Calculations on the Ge–Ge complex (Ge_{Zr}–Ge_{Zr}) in monoclinic zirconium(IV) oxide [P2₁/c] (charge +1, spin 1/2, about Ci symmetry, nucleus: Zr with 7 O at 2.03 to 2.44 Å, 3.92 Å from the atom with the most spin, mean of 2 alike) with PBEsol on HSE06 geometries (remark: the isotropic part is numerically unsure by about 3 MHz; the isotropic part lacks core polarization) yield an isotropic ⁹¹Zr hyperfine coupling a of -1.60 MHz.